Simulation summary

K2Sn2O3 (I213) (+1.6% biaxial strain in the (111) plane) was studied in GGA-PBEsol, where its hole mass (harmonic mean over directions) equals 0.219 m_e, its energy relative to the unstrained cell equals 1.483 meV/atom and its mean in-plane stress, positive in tension equals 0.873 GPa.
CdInO4Sc (Imma, no. 74) was studied in GGA-PBE, where its hole mass (harmonic mean over directions) equals 2.349 m_e.
Within GGA-PBEsol, Cu3NbS2Se2 (Cmm2, no. 35) (+1% equibiaxial strain in (001)) is found to have a hole mass (harmonic mean over directions) of 0.673 m_e.
Within WC, CuLiO6Ta2 (R3, no. 146) (remark: doubtful) is found to have a hole mass (harmonic mean over directions) of 3.352 m_e.